Calculated properties

- InIr2O6 [No. 11]: HSE06 calculated minimum direct band gap 0.63 eV
- TaV3 [No. 225], (331) slab: r2SCAN E_vac − EF 4.02 eV
- Al2SnTe [No. 122]: HSEsol magnetic moment 0.00 Bohr magnetons per atom
- Mg2CdO3 [No. 164]: r2SCAN lattice thermal conductivity along the most conductive direction at room temperature (BTE, r2SCAN) 11.63 W/(m·K)
- rock-salt SrS: r2SCAN magnetic moment 0.00 Bohr magnetons per atom
- La2Te [No. 62], wavelength: 633, thickness: 10: r2SCAN+rVV10 minimum principal-axis plasma energy ħω_p,min 1.39 eV, ratio of the second-largest to the largest principal plasma energy 0.91, power reflection coefficient at 633 nm 60 %, −Re(ε)/Im(ε) at a wavelength of 633 nm 0.54, L* 79, a* (+ red, − green) -3
- Hf3Zr2Si4 [No. 92], (101) slab: r2SCAN E_vac − EF 4.43 eV
- BeSnSb2 [No. 122]: HSE06+D3 enthalpy of formation 0.00 eV per atom
- SrSnGeO5 [No. 2]: r2SCAN+rVV10 B0 105 GPa
- ZrGeTe4 [Cmc21], temperature: 600, bands: hse06, carriers: holes, doping: 19: AMSET without the carriers' screening of phonons (r2SCAN's bands fitted to HSE06's, with spin-orbit coupling) hole mobility at 600 K (AMSET) 62 cm² V⁻¹ s⁻¹, hole mobility μh at 600 K along the second-highest-mobility axis (AMSET) 74 cm² V⁻¹ s⁻¹, relative contribution of polar optical phonons to hole scattering in the pure crystal at 600 K 93 %, polar optical phonon scattering rate of holes in the pure crystal at 600 K 50.0 per ps, hole mobility at p = 10¹⁹ cm⁻³ and 600 K (AMSET) 49 cm² V⁻¹ s⁻¹, σ (p = 10¹⁹ cm⁻³, 600 K, AMSET) 79 S/cm
- Ni2Ge3O8 [No. 166]: r2SCAN+U magnetic moment 0.00 Bohr magnetons per atom
- YPt3Ge [P4mm]: Ziman's formula (on r2SCAN's electron-phonon coupling, with PBEsol's spin-orbit correction) temperature coefficient of the phonon-limited resistivity at room temperature (r2SCAN, with any spin-orbit correction) 0.350 % per K